DFT results

compound	system	method	remark	energy of a shear domain wall (Frenkel-Kontorova model) [eV/nm]	energy of a tensile domain wall (Frenkel-Kontorova model) [eV/nm]	width of a tensile domain wall (Frenkel-Kontorova model) [nm]
stack of two antiparallel PtS2 monolayers slipping from the AbC AcB to the AbC BaC stacking sequence	under a vertical pressure of 1 GPa, sites lettered from the bottom, anions in capitals	rev-vdW-DF2	not checked against measurements; sensitive to the choice of valence shells	1.073	1.784	4.22